Formula, System, Functional, Remark, "O 1s BE (vs. E_vac of the adsorbate-free surface, one-point calibration to experiment) [eV]", XPS chemical shift of O 1s from the substrate component [eV]
"SiO2 (amorphous, dried, strained and exposed Si, free OH: 1.4/nm²)", "surface O atom (bonded to Si, and to C of the adsorbate; 1.8 Å below the adsorbate-free surface's top heavy atom) beside reacted CF2 (inserted into a surface Si-O bond), adsorbate coverage of 0.69 per nm²", PBEsol ΔSCF on r2SCAN+rVV10 geometries, "its lab check passed, but had no case like this; one small patch, and a learned potential made the glass; the surface is metastable, as it has a lower form; other products may be lower", 538.81, 0.63
hydroxyl-covered monoclinic HfO2(-111) with OH densities of 2.3 nm⁻² (terminal) and 2.3 nm⁻² (bridging), "O atom (in C3H9HfO3; bonded to C and Hf, and to Hf of the surface; one of 2 alike) of the adsorbed product of the step O-H* + Hf(OMe)4 → O-Hf(OMe)3* + MeOH, adsorbate coverage of 0.76 per nm²", HSE06 ΔSCF on r2SCAN+rVV10 geometries, "its lab check passed, but had no case like this; the product may have lower forms", 536.94, 1.74